According to r2SCAN, a (110)-oriented surface of SnNbTiHf [#99] (film 12.3 angstroms in thickness) has an E_surf of 1.63 J/m2. At the r2SCAN level, a (110)-cut slab of InZnLaCa (~8 Å thick) shows a workfunction of 3.44 eV. At the PBEsol level, a (100)-oriented surface of TiGeO4 [#119] (film 3.7 angstroms in thickness) shows an E_surf of 0.65 J/m2. At the r2SCAN level, a Tl substitutional on In (Tl(In)) (site 2 of 2) in In2YKCl6 [#146] (1 of 6 replaced) shows a substitution energy E_sub of -0.55 eV. According to HLE17, a (001)-oriented surface of Pb3S2I2 [#12] (film 16.2 angstroms in thickness) has an electron affinity χ of 4.53 eV. According to r2SCAN, Mn2YSi2 [#139] has an electronic density of states near the Fermi level (within about 0.4 eV) of 0.483 states/eV per atom, a spin polarisation in the vicinity of the Fermi level of -26.91 % and a maximum local spin moment of 2.213 Bohr magnetons. When it is measured, the ordered moment is 2.4 μB (for Mn). According to r2SCAN, the neutral In vacancy (V(In)) (site 1 of 2) in Al2In3Sb5 [#119] (30-atom supercell) has a computed widest band gap in the vicinity of the Fermi level of 0.630 eV and a computed electronic gap between occupied and empty levels of 0.000 eV. At the HSE06 level, β-HfMo2O8 [C2/c] shows a computed widest band gap in the vicinity of the Fermi level of 4.372 eV and a computed electronic gap between occupied and empty levels of 4.372 eV. At the PBEsol level, a P substitutional on Sb (P(Sb)) in Bi2Zr4Sb [#122] (1 of 4 replaced) shows a substitution energy E_sub of -1.02 eV. According to r2SCAN, an O substitutional on F (O(F)) in α-cristobalite beryllium fluoride (1 of 16 replaced) has a total spin magnetic moment of the cell of 1 Bohr magnetons and a maximum local spin moment of 0.740 Bohr magnetons. At the HSE12s level, a (100)-oriented surface of InV2 [#139] (film 6.3 angstroms in thickness) shows a workfunction of 3.47 eV. At the r²SCAN+rVV10 level, the neutral Ru vacancy (Vac(Ru)) (14-fold site) in Ru3VSi2 [#123] (pure-element reservoirs, 24-atom supercell) (remark: doubtful: it includes the strain energy of another functional's geometry) shows an E_f of 2.41 eV. According to PBEsol, a Fe substitutional on Cu (Fe(Cu)) (next to 3 Ca and 6 Mg) in CuMgCa [#157] (1 of 18 replaced) has a substitution energy E_sub of 1.36 eV. At the r2SCAN level, the neutral Br vacancy (V(Br)) (14-fold site) in Li2Cs3Br5 [#44] (30-atom supercell) shows a total spin magnetic moment of the cell of 1 Bohr magnetons and a maximum local spin moment of 0.047 Bohr magnetons. At the r2SCAN level, a (11-20)-oriented surface of Ga2In2BAs5 [#160] (film 8.0 angstroms in thickness) shows an E_vac − E_VBM of 5.05 eV. At the r2SCAN level, SnCd2HgSe4 [I-4] shows an enthalpy of formation of -0.44 eV per atom. At the rVV10 level, In substituting for Pt in SnPtS3Se [Cm] (1 in 6) shows a computed widest band gap in the vicinity of the Fermi level of 0.468 eV and a computed electronic gap between occupied and empty levels of 0.000 eV. At the PBEsol level, a (100)-oriented surface of AlZr2Si2 [#71] (film 5.8 angstroms in thickness) shows a workfunction of 4.26 eV. According to HSE06, a (110) film of MgInSnBi (about 7 Å thick (on the ordered crystal's own axes), with Cd for the outermost In) has a computed bandgap energy of 0.00 eV. According to PBEsol, Sc2NbB6 [P6/mmm] has a second-order elastic constant C33 of 442.6 GPa, a second-order elastic constant C44 of 254.0 GPa, a Voigt-Reuss-Hill Poisson ratio ν_VRH of 0.116, a longitudinal sound velocity vl (polycrystalline) of 10.79 km/s, a transverse acoustic velocity vT in polycrystalline form of 7.112 km/s and an elastic Debye temperature θD of 1098 K. At the PBEsol level, Ga3AlCs4H8 [#8] shows an average volume per atom of 21.9 Å³/atom. At the PBEsol level, the neutral Sb vacancy (V(Sb)) (site 2 of 4) in Al7GaAs4Sb4 [#160] (pure-element reservoirs, 48-atom supercell) shows an E_f of 2.57 eV. According to HISS, a (001)-oriented surface of Fe3N2 [#62] (film 11.0 angstroms in thickness) has a magnetic moment per atom of 1.80 Bohr magnetons per atom. According to LDA, ZrHfI3BrCl2 [#1] (remark: doubtful: it includes the strain energy of another functional's geometry) has an enthalpy of formation of -1.69 eV per atom.